Formula & Symmetry & System & Method & Photon energy at which the absorption coefficient reaches 10 μm⁻¹ [eV] & Reflectance at 589 nm [%] & Real refractive index (589 nm) & Extinction coefficient k at 589 nm & Real refractive index (193 nm) & Extinction coefficient k at 193 nm & expt. \\
\hline
WO3 & P6322 & on the lattice of TeO3 & TASK & 2.841 & 24.52 & 2.962 & 0.000 & 1.221 & 1.689 & unstrained WO3 (P21/c): refractive index = 2.5 (single crystal, 298 K, mean of principal indices, modified Chaulnes method) \\
Sb2STe2 & P2/m & +2% uniaxial strain along [010], other dimensions held & r2SCAN+rVV10 & 0.960 & 62.60 & 5.141 & 4.156 & 0.991 & 1.427 & - \\
rhombohedral As1 Cu1 S1 Si1 & R3m & - & LAK & 2.203 & 29.13 & 3.275 & 0.456 & 2.088 & 2.019 & - \\
cubic Ca1 Hf1 O6 Pb2 & F-43m & - & SCAN & 3.843 & 17.11 & 2.410 & 0.000 & 2.063 & 1.221 & - \\
rhombohedral Au1 O3 V1 & R-3 & - & EV93 & 1.509 & 36.20 & 3.638 & 1.138 & 1.936 & 1.163 & - \\
ZnIn2S2TeSe & P1 & - & LAK & 2.865 & 22.18 & 2.774 & 0.125 & 2.069 & 1.920 & - \\
tetragonal MgGeP2 (magnesium germanium diphosphide) & I-42d & - & r²SCAN & 2.531 & 30.82 & 3.496 & 0.002 & 1.765 & 2.414 & - \\
tetragonal As1 Li1 Na2 Se4 & I-4 & - & DD-r2SCANH & 3.532 & 16.11 & 2.341 & 0.000 & 2.279 & 1.514 & - \\
K2PdBr3Cl & Amm2 & - & DD-r2SCANH & 5.638 & 6.613 & 1.692 & 0.000 & 1.766 & 0.761 & - \\
orthorhombic Ca3 Mg1 S4 & Cmmm & - & PBE0 & 5.285 & 13.24 & 2.144 & 0.000 & 2.858 & 1.230 & - \\
monoclinic Pb2ScNbO6 (PSN) & C2/m & - & HSE06 & 4.404 & 17.21 & 2.418 & 0.000 & 2.500 & 1.688 & - \\
triclinic O8 Ta2 W1 & P1 & in the V2WO8 lattice & HSE06 & 4.199 & 16.19 & 2.346 & 0.000 & 2.641 & 1.479 & - \\
CaSiF6 & R-3 & -1% uniaxial strain along [0001] & HSE06 & 10.99 & 1.689 & 1.299 & 0.000 & 1.335 & 0.000 & - \\
hexagonal C1 Cu1 N1 Se1 & P63mc & - & r²SCAN & 3.379 & 17.34 & 2.427 & 0.000 & 1.744 & 0.686 & - \\
monoclinic Mg2 O7 Ta2 & C2/m & under uniaxial strain of -1.5% in the [100] direction & PBEsol & 4.516 & 11.84 & 2.049 & 0.000 & 2.432 & 0.752 & - \\
rhombohedral In1 O6 Sc1 Y2 & R-3 & - & PBEsol & 4.874 & 13.88 & 2.188 & 0.000 & 2.450 & 1.320 & - \\
orthorhombic Ga1 Li1 Se4 Zn2 & Amm2 & - & HSE06 & 3.270 & 19.46 & 2.576 & 0.081 & 2.551 & 1.891 & - \\
monoclinic Cl6 In1 Y1 & C2/c & - & HLE17 & 4.621 & 8.000 & 1.789 & 0.000 & 1.783 & 0.877 & - \\
Ca3In2O6 & I4/mmm & at 12 GPa & r2SCAN-L & 4.434 & 12.75 & 2.111 & 0.000 & 2.553 & 0.991 & - \\
PbFCl-type lanthanum sulfofluoride & - & - & PBEsol & 3.413 & 21.66 & 2.741 & 0.023 & 2.698 & 2.061 & refractive index = 2.06 (tetragonal, PbFCl type, least principal value, immersion) \\
monoclinic Mg2SnO4 (magnesium orthostannate) & C2/m & - & PBEsol & 3.904 & 11.53 & 2.028 & 0.000 & 2.118 & 0.527 & - \\
V2WO8 & P1 & - & PBEsol & 2.941 & 24.07 & 2.926 & 0.010 & 1.615 & 1.499 & - \\
Sr2Mg2SiGe & Pmc21 & on the lattice of Ba2Mg2SiGe & HSE06 & 1.435 & 53.42 & 4.904 & 2.693 & 0.699 & 1.694 & - \\
triclinic S (elemental sulfur) & P-1 & at 1 GPa & HSE12 & 3.795 & 18.17 & 2.486 & 0.000 & 1.970 & 1.428 & S (amorphous) at ambient pressure: refractive index = 1.998 (at 589 nm, 298 K) \\